{"formula": "marcasite-type CuSe₂(001) contact on orthorhombic MgTe₂O₅(010), coincidence cell 3", "xc": "r2SCAN+rVV10 with HSE06 band edges", "remark": "this method failed a lab check: a barrier's change between two metals on one substrate", "n-type SBH [eV]": 2.08, "p-type SBH [eV]": 1.19}